Computed values

crystal  theory  remark  dissociation energy at 0 K [eV]
ZnCl<sub>2</sub>(OH<sub>2</sub>)⁻(g, loosely bound complex) → ZnCl<sub>2</sub>⁻(g) + H<sub>2</sub>O(g)  ωB97M-V//ωB97X-D3(BJ)  not checked against measurements  0.45
dissociation of TeI<sub>2</sub>⁻ into TeI and I⁻ in the gas phase  ωB97M-V//ωB97X-D3(BJ)  not checked against measurements  1.10